First-principles data

- HfSiCN (space group R3m): PBEsol density of states N(E) averaged over approximately EF ± 0.2 eV 0.252 states/eV per atom, ⟨vF⟩ 6.599 10⁵ m/s, direction-averaged Drude plasma frequency 5.621 eV, in-plane Drude plasma frequency 5.660 eV, unscreened plasma frequency along c 5.542 eV, direction-averaged ρλ 11.23 10⁻¹⁶ Ω m²